Computed values

With N12, we obtain for a neutral Au vacancy in Ni2AuCu in I-4m2 (32-atom supercell, referenced to the pure elements) (remark: doubtful: it includes the strain energy of another functional's geometry) a formation energy of 2.1 eV.